First-principles data

formula  system  functional  remark  nuclear quadrupole coupling constant C_Q of ²H [MHz]  electric field gradient asymmetry parameter
low-density a-InGaZnO4 (ρ = 5.53 g/cm³)  H atom (neighbours Ga at 1.53 Å (which has 3 O); nearest O at 2.35 and 2.49 Å) at interstitial H (charge -1; as H on metal; nearest metals Ga at 1.5 Å, Ga at 2.5 Å, Zn at 2.8 Å, Ga at 3.3 Å and Ga at 3.4 Å)  r2SCAN  such values missed their lab check, which had only other elements; a learned potential made the glass; usually not the lowest form at this charge; includes a lasting rearrangement of the glass  0.084  0.11